monoclinic HfPtS₄ in P2/m, (001) plane strained biaxially by -0.8%; PBE0+D3(BJ) (remark: doubtful: it includes the strain energy of another functional's geometry); elastic strain energy: -0.131 meV atom⁻¹
trigonal BeZnSeTe in P3m1, (0001) plane strained biaxially by -1.5%; PET-OMat-S (machine-learned potential); elastic strain energy: 4.250 meV atom⁻¹; average in-plane stress (tensile positive): -2.008 GPa
orthorhombic FeCoPtNi in Pmmm, ε_[001] = -0.8%, uniaxial; EAM (force field); elastic strain energy: 0.162 meV atom⁻¹; applied uniaxial stress (σ > 0 for tension): -0.529 GPa
wurtzite MgTe, (0001) plane strained biaxially by -3%; PBEsol; elastic strain energy: 11.54 meV atom⁻¹; average in-plane stress (tensile positive): -1.875 GPa
SrPbF4 in R-3m, -2% biaxial strain in the (0001) plane; MACE-MPA-0 (machine-learned potential); elastic strain energy: 4.498 meV atom⁻¹; average in-plane stress (tensile positive): -2.108 GPa
monoclinic Fe₂CoPdNi₄ in C2/m, ε_[010] = -1.5%, uniaxial; EAM (force field); elastic strain energy: 0.644 meV atom⁻¹; applied uniaxial stress (σ > 0 for tension): -1.101 GPa
cubic Co₂SiO₄ in Fd3̄m, (001) plane strained biaxially by -3%; rigid-ion Morse (force field); elastic strain energy: 17.80 meV atom⁻¹; average in-plane stress (tensile positive): -10.44 GPa
rhombohedral PdNi in R3̄m, (0001) plane strained biaxially by +0.75%; CHGNet 0.3.0 (machine-learned potential); elastic strain energy: 1.322 meV atom⁻¹; average in-plane stress (tensile positive): 2.109 GPa
Si3GeSn2 in Imm2, +1.5% biaxial strain in the (001) plane; PET-OMAD-S (machine-learned potential); elastic strain energy: 3.114 meV atom⁻¹; average in-plane stress (tensile positive): 1.312 GPa
Ge2Si in C2/m, -0.5% biaxial strain in the (010) plane; PBEsol; elastic strain energy: 0.615 meV atom⁻¹; average in-plane stress (tensile positive): -0.875 GPa
beta-BiI in C2/m, +2% uniaxial strain along [100]; PET-OMat-S+D3(BJ) (machine-learned potential); elastic strain energy: 0.632 meV atom⁻¹; applied uniaxial stress (σ > 0 for tension): 0.248 GPa
tetragonal TaNb₃C₂N₂ in I4/mmm, (001) plane strained biaxially by -1%; PET-OMat-S (machine-learned potential); elastic strain energy: 5.083 meV atom⁻¹; average in-plane stress (tensile positive): -7.456 GPa
orthorhombic SnGeSeTe in Pmc2₁, (100) plane strained biaxially by -1%; LDA; elastic strain energy: 1.005 meV atom⁻¹; average in-plane stress (tensile positive): -0.628 GPa
sphalerite (ZnS), ε_[111] = +1.6%, uniaxial; PET-OMat-S (machine-learned potential); elastic strain energy: 1.826 meV atom⁻¹; applied uniaxial stress (σ > 0 for tension): 1.835 GPa
monoclinic In₈P₅As₃ in Pm, ε_[100] = +2.4%, uniaxial; PET-OMAD-S (machine-learned potential); elastic strain energy: 4.629 meV atom⁻¹; applied uniaxial stress (σ > 0 for tension): 2.329 GPa
PtNiAl2 in Pmn21, +0.5% biaxial strain in the (100) plane; MACE-MPA-0 (machine-learned potential); elastic strain energy: 0.326 meV atom⁻¹; average in-plane stress (tensile positive): 0.730 GPa
MgZn3O4 in Amm2, -0.8% uniaxial strain along [010]; PET-OMat-S (machine-learned potential); elastic strain energy: 0.293 meV atom⁻¹; applied uniaxial stress (σ > 0 for tension): -0.961 GPa
α-quartz SiO2 in P3121, +1% uniaxial strain along [0001]; PBE; elastic strain energy: 0.400 meV atom⁻¹; applied uniaxial stress (σ > 0 for tension): 1.013 GPa
rhombohedral Rh₃Te₈ in R3̄, -2.25% strain along the [11̄00] axis, no transverse cell relaxation; PET-OMat-S (machine-learned potential); elastic strain energy: 3.960 meV atom⁻¹; applied uniaxial stress (σ > 0 for tension): -2.381 GPa
tetragonal YBi₂O₄Cl in P4/mmm, (110) plane strained biaxially by +1.5%; LDA; elastic strain energy: 4.169 meV atom⁻¹; average in-plane stress (tensile positive): 2.695 GPa
NiCuAl2 in P4/mmm, +1.2% biaxial strain in the (001) plane; MACE-MPA-0 (machine-learned potential); elastic strain energy: 0.943 meV atom⁻¹; average in-plane stress (tensile positive): 1.035 GPa
trigonal InGa₂PAs₂ in P3m1, ε_[112̄0] = +2%, uniaxial; GFN1-xTB (tight binding); elastic strain energy: 2.103 meV atom⁻¹; applied uniaxial stress (σ > 0 for tension): 1.390 GPa
monoclinic Fe₃PtNi₂ in C2/m, biaxially strained by +3% in the (001) plane, cell otherwise fixed; PET-OMat-S (machine-learned potential); elastic strain energy: 25.38 meV atom⁻¹; average in-plane stress (tensile positive): 10.61 GPa
rhombohedral La₂ScAlO₆ in R3̄, (0001) plane strained biaxially by -2%; PET-OMat-S (machine-learned potential); elastic strain energy: 10.97 meV atom⁻¹; average in-plane stress (tensile positive): -7.245 GPa
La4S5O in Cm, -3.6% biaxial strain in the (001) plane; PBE; elastic strain energy: 18.01 meV atom⁻¹; average in-plane stress (tensile positive): -3.145 GPa
tetragonal CdZn₃S₂Te₂ in P4̄m2, biaxially strained by +1.6% in the (001) plane, cell otherwise fixed; Stillinger-Weber (force field); elastic strain energy: 6.563 meV atom⁻¹; average in-plane stress (tensile positive): 2.473 GPa
stannite-type Ag₂ZnSnS₄, biaxially strained by +1.5% in the (110) plane, cell otherwise fixed; PET-MAD-S 1.6 (machine-learned potential); elastic strain energy: 4.270 meV atom⁻¹; average in-plane stress (tensile positive): 1.928 GPa
rhombohedral ScSbSeTe₂ in R3m, (0001) plane strained biaxially by -3%; PBE+D3(BJ); elastic strain energy: 14.41 meV atom⁻¹; average in-plane stress (tensile positive): -2.858 GPa
rhombohedral Ge₅SiN₈ in R3̄m, (0001) plane strained biaxially by +1.5%; PET-OMat-S+D3(BJ) (machine-learned potential); elastic strain energy: 7.852 meV atom⁻¹; average in-plane stress (tensile positive): 8.169 GPa
GaAlSb2 in R3m, +0.5% biaxial strain in the (0001) plane; PBE; elastic strain energy: 0.442 meV atom⁻¹; average in-plane stress (tensile positive): 0.513 GPa
W₂SeTe₃, 2D form, uniaxial ΔL/L0 = +1.5% along the in-plane direction orthogonal to a shortest lattice vector; PBE; elastic strain energy: 2.074 meV atom⁻¹; uniaxial stress (tension positive): 1.329 N/m
FeGe2 in Fmmm, +2% biaxial strain in the (001) plane; CHGNet 0.3.0 (machine-learned potential); elastic strain energy: 3.990 meV atom⁻¹; average in-plane stress (tensile positive): 2.498 GPa